| crystal | space group | theory | elastic constant C44 [GPa] | Poisson's ratio (Hill) | vL (polycrystal) [km s⁻¹] | transverse wave speed cT in a polycrystalline solid [km s⁻¹] | Debye temperature from elastic wave velocities [K] |
|---|---|---|---|---|---|---|---|
| ordered Ca2Sb0.5As0.5 | I4mm | PBE+D3 | 26.26 | 0.187 | 4.746 | 2.944 | 314.0 |